Formula; Symmetry; System; Functional; Result
ScInN2; Pna2_1, orthorhombic; -; HSE; calculated E_g 3.0 eV
Ge2Si5C; Pmm2; +1.8% shear strain between [010] and [001]; rev-vdW-DF2; electronic density of states near the Fermi level (within about 0.2 eV) 0.035 states/eV per atom
GaAlO3; R32, rhombohedral; (11-20)-plane biaxial strain: -3.6%, cell clamped out of plane; MACE-MPA-0 (machine-learned potential); "strain energy per atom 41.90 meV atom⁻¹; mean biaxial stress (tension positive) -21.68 GPa"
ZrHfO4; P-4m2, tetragonal; -; GGA-PBEsol; calculated E_g 4.2 eV
Ba3Ti2ZrO9; Cmmm, orthorhombic; -; r²SCAN; average volume per atom 13 Å^3/atom
Ge2SSe; -; 2D sheet, +2% uniaxial strain along the shortest lattice vector; DFT-LDA; ionisation energy 4.6 eV
CdZnTe2; P3m1, trigonal; (0001) biaxial strain, ε = +0.5%; r²SCAN0; calculated E_g 2.5 eV
Cd3GaN; Pm-3m, cubic; -; AM05; electronic density of states near the Fermi level (within about 0.2 eV) 0.571 states/eV per atom